First-principles data

- C1 Sn1 (space group Imm2): r2SCAN average DOS within approximately ±0.2 eV of the Fermi level 0.261 states/eV per atom
- S2 Se2 Sn1 Ta1 (space group P-6m2): optB88-vdW average DOS within approximately ±0.2 eV of the Fermi level 0.451 states/eV per atom
- Au1 Co1 Cu1 (space group P3m1), external pressure of 10 GPa: PW91 average DOS within approximately ±0.2 eV of the Fermi level 0.856 states/eV per atom, largest atomic spin magnetic moment 1.726 Bohr magnetons
- C1 Mo1 (space group P6_3/mmc): r2SCAN average DOS within approximately ±0.2 eV of the Fermi level 0.315 states/eV per atom, ΔE (vs. P3m1 phase) -175.3 meV atom⁻¹
- Co4 Fe1 (space group C2/m): SCAN average DOS within approximately ±0.2 eV of the Fermi level 0.599 states/eV per atom, spin polarization near EF -57.28 %, largest atomic spin magnetic moment 2.762 Bohr magnetons
- Fe3 Pt1 (space group R-3m): WC average DOS within approximately ±0.2 eV of the Fermi level 0.936 states/eV per atom, average Fermi velocity 3.021 10⁵ m/s, spin polarization near EF -45.14 %, largest atomic spin magnetic moment 2.738 Bohr magnetons; vs experiment: Fe3 Pt1 (Cu3Au type, Pm-3m): ordered moment = 2.7 μB (for Fe, 4.2 K, atomically ordered)
- La3Ag3Si2Ge (space group P-6), +1% biaxial strain in the (0001) plane, other dimensions held: PBEsol (remark: doubtful) average DOS within approximately ±0.2 eV of the Fermi level 0.179 states/eV per atom
- Mo3 W4 (space group Fmm2): PBEsol average DOS within approximately ±0.2 eV of the Fermi level 0.538 states/eV per atom